Density, by material and method

SnSe2 (P-3m1). In the lab it is 6.01 g/cm³ (trigonal). Calculations give 5.23 g/cm³ with HSE and 5.05 g/cm³ with GGA-PBE.

body-centered cubic Li. Measurements give 0.533 g/cm³ (bcc, 293 K), 0.534 g/cm³ (specific gravity) and 0.53 g/cm³ (bcc, 298 K). Calculations give 0.55 g/cm³ with r²SCAN, 0.567 g/cm³ with GGA-PBE and 0.57 g/cm³ with GGA-PBEsol.

NaCl-type ZrB. Measurements give 6.7 g/cm³ (cubic, theoretical density), 6.48 g/cm³ (cubic, theoretical density) and 6.5 g/cm³ (NaCl type). Calculations give 5.74 g/cm³ with r2SCAN+rVV10, 5.742 g/cm³ with GGA-PBE, 5.72 g/cm³ with r²SCAN and 5.889 g/cm³ with GGA-PBEsol.

KSc(SO4)2 (C2/m). In the lab it is 2.49 g/cm³ (monoclinic, KFe(SO4)2 type, directly measured density) and 2.58 g/cm³ (monoclinic, KFe(SO4)2 type, X-ray density). Calculations give 2.48 g/cm³ with PBE0, 2.58 g/cm³ with r²SCAN and 2.67 g/cm³ with r2SCAN+rVV10.